Q: What does r2SCAN molecular dynamics give for one impact of a neutral 25 eV H atom on amorphous SiO2 with 4.1 Si-CH3 per nm² (incident along the normal, aimed at a point 0.1 Å from the highest Si atom, on a line that passes 1.28 Å from H 1.7 Å above the top and 1.40 Å from C 0.8 Å above the top, slab at 0 K) (remark: not checked against measurements; the pseudopotentials make the closest collision's repulsion too low; one trajectory, not a mean; a learned potential made the glass)?
A: The number of slab bonds that remain broken is 0.00.

Task: estimate the r2SCAN molecular dynamics result for one impact of a neutral 25 eV Kr atom on Mo(110)(2×1)-O at half-monolayer coverage, threefold-hollow sites (θ = 0°, impact point 0.1 Å from the uppermost Mo atom, impact parameters 1.77 Å and 1.78 Å to two O atoms at +1.1 Å and +1.1 Å relative to the top, T_s = 0 K) (remark: not checked against measurements; one trajectory, not a mean).
Answer: number of the slab's bonds left broken between the atoms that remain, after relaxing 2 and number of new slab bonds among the atoms that stay, after relaxing 2

Q: What does r2SCAN molecular dynamics give for one impact of a neutral 50 eV Ar atom on F-terminated Si(100)-(2×1) (one F per dimer atom) (normal incidence, impact parameter 1.28 Å to F (1.5 Å above the top) and 1.26 Å to Si (at the top), slab at 0 K) (remark: not checked against measurements; not converged with the k-mesh; one trajectory, not a mean)?
A: The number of the slab's bonds left broken between the atoms that remain, after relaxing is 9 and the number of new slab bonds among the atoms that stay, after relaxing is 13.

Q: What does r2SCAN molecular dynamics give for one impact of a neutral 25 eV Xe atom on bare TiN(100) surface (incident along the normal, aimed at a point 0.1 Å from the highest Ti atom, on a line that passes 0.10 Å from Ti 0.2 Å below the top and 0.10 Å from N 2.2 Å below the top, slab at 0 K) (remark: not checked against measurements; one trajectory, not a mean)?
A: The number of slab bonds that remain broken is 0.00.

Task: estimate the r2SCAN molecular dynamics result for one impact of a neutral 25 eV Ar atom on monolayer of WS2 (incident along the normal, aimed at a point 0.1 Å from the middle of the widest gap between the top atoms, on a line that passes 1.73 Å from S at the top and 1.87 Å from S at the top, slab at 0 K) (remark: not checked against measurements; one trajectory, not a mean).
Answer: number of slab bonds that remain broken 0.00

Task: estimate the RPBE molecular dynamics result for one impact of a neutral 50 eV Ar atom on rearranged form of amorphous Si3N4 with NH2 and NH (incident at 55° from the normal, on a line that passes 1.34 Å from H 2.4 Å below the top and 1.36 Å from N 3.0 Å below the top, slab at 0 K) (remark: not checked against measurements; one trajectory, not a mean; a learned potential made the glass).
Answer: number of the slab's bonds left broken between the atoms that remain, after relaxing 1 and number of new slab bonds among the atoms that stay, after relaxing 1

Task: estimate the r2SCAN molecular dynamics result for one impact of a neutral 25 eV Ar atom on hydroxylated m-HfO2(-111) (2.3 terminal + 2.3 bridging OH nm⁻²) after 3.1 nm⁻² OH → Cl exchanges (0° incidence, aim 0.1 Å from the highest Hf atom, line of flight 1.87 Å from O at 0 Å and 0.10 Å from Hf at −1.0 Å relative to the top, T_slab = 0 K) (remark: not checked against measurements; one trajectory, not a mean).
Answer: number of slab bonds that remain broken 0.00